| crystal | space group | case | functional | remark | result |
|---|---|---|---|---|---|
| Y3Cu2In3 | P31m, no. 157 | neutral antisite copper on the indium sublattice, 24-atom cell | WC | - | average DOS within approximately ±0.4 eV of the Fermi level 0.680 states/eV per atom |
| LaInO | P4/nmm | - | optPBE-vdW | - | average DOS within approximately ±0.4 eV of the Fermi level 0.450 states/eV per atom |
| Sr2CaNbO6 | P21/c | neutral O vacancy (site 1 of 3), 40-atom cell | r2SCAN meta-GGA | - | average DOS within approximately ±0.4 eV of the Fermi level 0.739 states/eV per atom |
| Ga2Al3N3P2 | R3m, no. 160 | - | optB86b-vdW | - | average DOS within approximately ±0.4 eV of the Fermi level 0.080 states/eV per atom |
| Mg4Zr8In19Pb | Cm, no. 8 | - | r2SCAN meta-GGA | - | average DOS within approximately ±0.4 eV of the Fermi level 0.429 states/eV per atom |
| Ti3As | I-4, no. 82 | niobium substituting for titanium (next to 2 As and 10 Ti), 1 in 24 | r2SCAN meta-GGA | - | average DOS within approximately ±0.4 eV of the Fermi level 0.776 states/eV per atom |
| Hf2TiNi4Ge4 | Immm, no. 71 | neutral germanium vacancy (9-fold site), 33-atom cell | r2SCAN meta-GGA | - | average DOS within approximately ±0.4 eV of the Fermi level 0.411 states/eV per atom |
| AgCu2Al2 | P4/mbm, no. 127 | neutral antisite aluminum on the silver sublattice, 40-atom cell | BLYP | - | average DOS within approximately ±0.4 eV of the Fermi level 0.289 states/eV per atom |
| Co2Cu2Al | R-3m, no. 166 | silicon substituting for aluminum, 1 in 7 | r2SCAN meta-GGA | doubtful: a missing or small moment may come from starting with too little spin, or none | average DOS within approximately ±0.4 eV of the Fermi level 0.791 states/eV per atom |
| Co3Ni3Cu | P63/m, no. 176 | - | r2SCAN meta-GGA | - | average DOS within approximately ±0.4 eV of the Fermi level 0.931 states/eV per atom; spin polarization near the Fermi level -68.96 %; largest atomic spin magnetic moment 1.996 μB |
| Sr2PtAuN | P4/mmm, no. 123 | neutral nitrogen vacancy, 30-atom cell | vdW-DF3-opt1 | - | average DOS within approximately ±0.4 eV of the Fermi level 0.479 states/eV per atom |
| Zr2ZnAl | I4/mmm, no. 139 | lead substituting for aluminum, 1 in 8 | r2SCAN+rVV10 | - | average DOS within approximately ±0.4 eV of the Fermi level 0.686 states/eV per atom |
| La2Rh4AlGe3 | P-4m2, no. 115 | neutral antisite rhodium on the germanium sublattice (5-fold site), 30-atom cell | r2SCAN+SOC | - | average DOS within approximately ±0.4 eV of the Fermi level 0.577 states/eV per atom |
| BaPd6Si4 | P-6m2, no. 187 | - | r2SCAN+SOC | - | average DOS within approximately ±0.4 eV of the Fermi level 0.385 states/eV per atom |
| Zr2VSi2 | P4/mbm, no. 127 | neutral zirconium vacancy, 30-atom cell | DFT (PBEsol) | - | average DOS within approximately ±0.4 eV of the Fermi level 0.768 states/eV per atom |
| L12 NbRu3 | - | - | optB86b-vdW | - | average DOS within approximately ±0.4 eV of the Fermi level 1.123 states/eV per atom |